PET-MAD-S 1.6 (machine-learned potential) run on HfSnC2 (space group Cm) (remark: doubtful: the cell and its end members may not have kept one structure) finished: ΔE_mix vs. P63mc SnC and P63mc HfC = 198.3 meV atom⁻¹
DFT-PBE run on PdPt₂Ni (space group Pmmm) finished: lattice parameter a = 2.750 Å, unit cell dimension b = 3.804 Å, lattice constant c = 5.539 Å, theoretical density = 15.91 g/cm^3, average nearest-neighbour interatomic distance = 2.688 Å, shortest interatomic distance d_min = 2.653 Å
DFT-PBEsol run on Ag₃Sb (space group Pmmn), (100) facet, slab thickness = 7.2 Å finished: work function Φ = 4.6 eV
SevenNet-0 (machine-learned potential) run on trigonal lithium niobate, (112̄0) facet, slab thickness = 10.4 Å finished: specific surface energy = 0.9 J/m2
DFT-PBE run on fluorite-type cobalt disilicide, (111) facet, slab thickness = 9.2 Å finished: density of states within about 0.2 eV of the Fermi energy = 0.696 states/eV per atom
HSE06@PBE run on ordered WS₁.₅Se₀.₅ (space group P3m1), neutral Se-on-S antisite defect (Se_S) (site 2 of 3), 24-atom host supercell finished: theoretical widest band gap in the vicinity of the Fermi level = 1.301 eV, theoretical energy of the lowest unoccupied state relative to the highest occupied state = 1.301 eV
DFT-PBE run on β-Sn (space group I41/amd) finished: density of states within about 0.2 eV of the Fermi energy = 0.502 states/eV per atom, mean magnitude of the group velocity on the Fermi surface = 12.39 10⁵ m/s
PW91 run on Al3PAs2 (space group Imm2), (010) surface, 12.0 Å film finished: valence band maximum below the vacuum level = 5.5 eV
DFT (LDA) run on millerite (nickel(II) sulfide), Cl substitutional on S (Cl_S), dopant: Cl, 16.7% finished: density of states within about 0.4 eV of the Fermi energy = 0.599 states/eV per atom
DFT-PBEsol run on NiZnSb (space group F-43m) finished: volume = 17 Å3/atom
PET-MAD-S 1.6 (machine-learned potential) run on silicon, substitutional As atom (As_Si), 1/54 substitution finished: energy of substitution = 0.0 eV
DFT-PBE run on HgReO₃ (space group Pm3̄m), In substitutional on Re (In_Re), 1/8 substitution finished: density of states within about 0.4 eV of the Fermi energy = 0.539 states/eV per atom